Calculated properties

With HSE06, we obtain for orthorhombic Cu2SiS2Te [Imm2] (at p = 12 GPa) a theoretical VBM–CBM gap of 1.56 eV.